Simulation summary

With PBE+rVV10L, we obtain for a two-dimensional crystal of monoclinic SnPtSe4 in C2/m (2L) (remark: doubtful: it includes the strain energy of another functional's geometry) a cleaving energy of 0.2 J m-2.
With PBE+D3(BJ), we obtain for a two-dimensional crystal of monoclinic Mo2SSe3 in P2/m (1 layer thick) a cleaving energy of 0.5 J m-2.
Calculations on a two-dimensional crystal of monoclinic WMoSe4 in Pm (4L) with PBE+D3(BJ) yield a cleaving energy of 0.6 J m-2.
With rev-vdW-DF2, we obtain for a two-dimensional crystal of rhombohedral SnBi2Se2Te2 in R3m (1 layer thick) a cleaving energy of 0.5 J m-2.
Calculations on a two-dimensional crystal of hexagonal In2SeS in P63mc (2L) with PBE+D3(BJ) yield a cleaving energy of 0.3 J m-2.
With DFT-LDA, we obtain for a two-dimensional crystal of monoclinic Ge2SSe in Pm (1 layer thick) a cleaving energy of 0.5 J m-2.
Calculations on a two-dimensional crystal of monoclinic WMoO4 in Cm (1 layer thick) with PBE+D3(BJ) yield a cleaving energy of 0.5 J m-2.
Calculations on a two-dimensional crystal of rhombohedral indium(III) telluride (In2Te3) in R-3m (2L) with PBE+D3(BJ) yield a cleaving energy of 0.6 J m-2.
Calculations on a two-dimensional crystal of rhombohedral Ga2SeS in R3m (4L) with PBE+D3(BJ) yield a cleaving energy of 0.3 J m-2.
Calculations on a two-dimensional crystal of monoclinic SnSSe in Cm (2L) with PET-MAD-S 1.6+D3(BJ) (machine-learned potential) yield a cleaving energy of 0.3 J m-2.
With rev-vdW-DF2, we obtain for a two-dimensional crystal of orthorhombic Sn2SSe in Pmc21 (2L) a cleaving energy of 0.5 J m-2.
With PBE+D3(BJ), we obtain for a two-dimensional crystal of hexagonal tantalum ditelluride (TaTe2) in P63/mmc (1 layer thick) a cleaving energy of 0.7 J m-2.